{"compound": "IrCo₃Ni", "space_group": "Imm2", "method": "PBEsol+DMFT", "largest lasting moment of a d shell in the paramagnet [μB]": 0.853, "largest instantaneous moment of a d shell [μB]": 1.633, "mass enhancement of the quasiparticles": 1.982}
{"compound": "In₆N₃PAs₂", "space_group": "P3m1", "system": "P3m1 order with 17% unlike pairs", "method": "DFT (r2SCAN)", "volume [Å³ per atom]": 21.1}
{"compound": "Ag₅NiSn₂", "space_group": "R3m", "method": "MS-PBEl", "density of states within about 0.2 eV of the Fermi level [states/eV per atom]": 0.344}
{"compound": "monoclinic Ag₂CO₃", "system": "+1.5% uniaxial strain along [100], other dimensions held", "method": "DD-r2SCANH", "calculated smallest direct gap [eV]": 3.334}
{"compound": "spinel CdAl₂O₄", "system": "at 4 GPa", "method": "HLE17", "mean electron mass [electron masses]": 0.37}
{"compound": "SrAg₃Ga₂", "space_group": "P6/mmm", "method": "PET-OMat-S (machine-learned potential)", "bulk modulus [GPa]": 58}
{"compound": "MoNi7", "space_group": "Fm-3m", "method": "DFT-PBEsol", "energy of formation [eV per atom]": 0.02}
{"compound": "InAl₅P₃Sb₃", "space_group": "P3m1", "system": "+1.6% biaxial strain in the (0001) plane", "method": "PET-OMat-S (machine-learned potential)", "energy relative to the unstrained cell [meV/atom]": 4.621, "mean in-plane stress, positive in tension [GPa]": 1.748}
{"compound": "Ag₃TlZrS₄", "space_group": "P4̄3m", "method": "DFT (r2SCAN)", "remark": "doubtful", "mean electron mass [electron masses]": 0.66}
{"compound": "ZrRh₆Al", "space_group": "P4/mmm", "method": "SevenNet-0 (machine-learned potential)", "shear modulus (Hill average) [GPa]": 41.76, "Young's modulus (Hill average) [GPa]": 117.0, "elastic constant C11 [GPa]": 266.3, "elastic constant C12 [GPa]": 146.2, "elastic constant C13 [GPa]": 180.0, "elastic constant C33 [GPa]": 220.7}
{"compound": "LiNbIrAl", "space_group": "F4̄3m", "method": "PET-OMAD-S (machine-learned potential)", "bulk modulus [GPa]": 162}
{"compound": "ordered Ga₀.₈₇₅Al₀.₁₂₅Te₀.₁₂₅Se₀.₈₇₅", "space_group": "P3m1", "system": "at 4 GPa", "method": "PET-OMAD-S+D3(BJ) (machine-learned potential)", "volume [Å³ per atom]": 21.7}
{"compound": "Ru₃NiCo₃", "space_group": "R3m", "method": "DFT (r2SCAN)", "remark": "doubtful", "volume [Å³ per atom]": 12.3}
{"compound": "IrSeBr", "space_group": "Pmmn", "system": "at 3 GPa", "method": "MACE-MPA-0+D3(BJ) (machine-learned potential)", "volume [Å³ per atom]": 21.7}
{"compound": "orthorhombic Bi₂Se₃", "space_group": "Pnma", "system": "+1.5% biaxial strain in the (001) plane, other dimensions held", "method": "GW (G0W0@r2SCAN)", "remark": "doubtful: the step to a band edge, which was taken from another method's bands, may not hold here", "calculated band gap [eV]": 1.46, "experiment": "unstrained Bi2Se3 (tetradymite, R-3m): band gap 0.27 eV (298 K)"}
{"compound": "Li₈Hg", "space_group": "I4/mmm", "method": "PET-OMat-S (machine-learned potential)", "energy of formation [eV per atom]": -0.13}